crystal & case & functional & remark & reaction threshold energy from thermochemistry at 0 K [eV] \\
\hline
gas-phase electron-impact dissociative ionization e + S(O)H → SO⁺ + H + 2e & - & ωB97M-V//ωB97X-D3(BJ) & not checked against measurements & 12.80 \\
the gas-phase dissociative ionization e⁻ + ZnEtBr → ZnEt + Br⁺ + 2 e⁻ & - & r²SCAN-D4//ωB97X-D3(BJ) & not checked against measurements & 15.89 \\
the gas-phase dissociative ionization e⁻ + Si3Cl8 → SiCl3SiCl2SiCl2 + Cl⁺ + 2 e⁻ & parent molecule: octachlorotrisilane & PBE0-D3(BJ)//ωB97X-D3(BJ) & not checked against measurements & 17.42 \\
gas-phase dissociative ionization e⁻ + GaMe(NMe2) → GaMe⁺ + NMe2 + 2 e⁻ & - & CCSD(T)//ωB97X-D3(BJ) & not checked against measurements & 9.50 \\
electron-impact dissociative attachment of GeCl$_{3}$(OH) gas forming GeCl$_{2}$(OH) and Cl⁻ & - & CCSD(T)//ωB97X-D3(BJ) & not checked against measurements & 0.41 \\
gas-phase ion-pair formation e⁻ + AlMe2(NH3) → AlMe2⁻ + NH3⁺ + e⁻ & - & PBE0-D3(BJ)//ωB97X-D3(BJ) & not checked against measurements & 10.10 \\
the gas-phase dissociative electron attachment e⁻ + HMe-amd → CH3NHC(CH3)NCH2 + H⁻ & parent molecule: N,N'-dimethylacetamidine & PBE0-D3(BJ)//ωB97X-D3(BJ) & not checked against measurements & 2.89 \\
gas-phase dissociative electron attachment e⁻ + TiCl2(NMe2) → TiCl(NMe2) + Cl⁻ & - & CCSD(T)//ωB97X-D3(BJ) & not checked against measurements & 1.51 \\